Computed values

## Pd3Ge (space group Pnma), (010) surface, 11.6 Å film
HSE06 results
density of states within about 0.2 eV of the Fermi level: 0.357 states/eV per atom

## tetragonal AlPt3 (space group No. 127), iron on the aluminum site, site fraction 1/8
HSE06 results
remark: doubtful: it includes the strain energy of another functional's geometry
substitution energy: 1.8 eV

## AgAuCoSn2 (space group No. 156)
vdW-DF2 results
net magnetic moment: 0.0 μB/atom

## AuCu5 (space group Cmmm), (100) surface, 7.3 Å film
PET-OMat-S (machine-learned potential) results
surface energy: 1.4 J/m2

## Hf2Si (space group No. 140), palladium on the silicon site, 25% Pd doping
r2SCAN results
lattice constant a: 6.578 Å
lattice constant c: 5.202 Å
mean distance from the doped site to its 10 nearest neighbours: 2.792 Å
change in volume per atom: 1.590 %

## ordered Sn0.2Ge0.8S0.4Se0.6 (11-20) surface (space group No. 160), film 5.9 angstroms in thickness
HSE06 results
remark: doubtful: the cells may differ in a second way, such as a distortion that only some of them made, so their differences needn't come from the stated change
theoretical band gap: 0.8 eV

## AsCs4I (space group No. 166), neutral missing arsenic atom, 24-atom simulation cell, with respect to the elemental phases
r2SCAN+rVV10 results
formation energy: 2.3 eV

## AsCaMgSbSr (space group No. 36)
PET-MAD-S 1.6 (machine-learned potential) results
shear modulus (Hill average): 26.66 GPa
Young's modulus (Hill average): 65.22 GPa
Poisson's ratio (Hill average): 0.223
longitudinal speed of sound in a polycrystal: 4.361 km/s
transverse speed of sound in a polycrystal: 2.603 km/s
elastic Debye temperature: 277.8 K

## ScSe5 (space group No. 63)
r2SCAN+D3(BJ) results
lattice constant a: 3.533 Å
lattice constant b: 14.29 Å
lattice constant c: 12.22 Å
density: 4.733 g/cm³
mean distance to the nearest neighbour: 2.514 Å
mean spacing of the layers: 7.145 Å

## Y5InAl4 (space group P4/mmm), (110) surface, 10.1 Å film
r2SCAN results
work function: 3.3 eV

## CaO4Y2 (space group No. 63), strontium on the yttrium site, site fraction 1/8
DSH results
theoretical gap between filled and empty levels: 3.112 eV
net spin moment of the cell: 1 μB
largest spin moment on one atom: 0.776 μB

## ordered Mg0.5Cd0.25Hg0.25Te (space group No. 82), neutral interstitial magnesium, 32-atom simulation cell, with respect to the elemental phases
r2SCAN+rVV10 results
remark: doubtful: it includes the strain energy of another functional's geometry
formation energy: -0.6 eV

## AgIn5Se8 (space group No. 111)
SCAN results
remark: doubtful: it includes the strain energy of another functional's geometry
formation energy: -0.6 eV/atom

## In5LaY4 (space group No. 123), hafnium on the yttrium site (site 1 of 2), site fraction 1/16
HSE06 results
density of states within about 0.4 eV of the Fermi level: 0.469 states/eV per atom

## wolframite-type O4ScTa, carbon on the oxygen site (next to 2 Sc and 1 Ta), site fraction 1/16
HSE06 results
remark: doubtful
theoretical widest gap near the Fermi level: 2.313 eV

## ordered MoSSe0.5Te0.5 (space group No. 12)
rVV10 results
formation energy: -0.7 eV/atom

## Cu8Ge (space group I4/mmm), (100) surface, 15.3 Å film
PBEsol results
density of states within about 0.2 eV of the Fermi level: 0.288 states/eV per atom

## CsGaH4 (space group No. 62), neutral missing gallium atom, supercell of 48 atoms
PBEsol results
net spin moment of the cell: 1 μB
largest spin moment on one atom: 0.009 μB

## AuBiInNi3 (space group No. 156)
PBEsol results
elastic constant C33: 217.9 GPa
elastic constant C44: 22.53 GPa
Poisson's ratio (Hill average): 0.398
longitudinal speed of sound in a polycrystal: 3.797 km/s
transverse speed of sound in a polycrystal: 1.565 km/s
elastic Debye temperature: 212.5 K

## ordered Ba0.75Sr0.25TaIr (space group No. 107)
r2SCAN results
density: 10.07 g/cm³
mean distance to the nearest neighbour: 2.896 Å
lattice constant a: 6.424 Å
lattice constant c: 15.92 Å
mean distance from Sr to its 14 nearest neighbours: 3.725 Å
mean distance from Ba to its 14 nearest neighbours: 3.774 Å

## ordered Sc5Sb1.5As1.5 (space group No. 189), neutral interstitial antimony, supercell of 32 atoms
PBEsol results
density of states within about 0.4 eV of the Fermi level: 0.779 states/eV per atom

## Fe2MnMo (space group No. 71)
PET-OMat-S (machine-learned potential) results
bulk modulus: 174 GPa

## Na6OTe2 (10-10) surface (space group No. 164), film 5.9 angstroms in thickness
r2SCAN results
surface energy: 0.5 J/m2

## K4H4SeS3 (space group P1)
PBEsol results
density: 1.468 g/cm³
mean distance to the nearest neighbour: 1.975 Å
lattice constant a: 6.613 Å
lattice constant b: 6.739 Å
lattice constant c: 9.663 Å
mean distance from Se to its nearest neighbour: 1.486 Å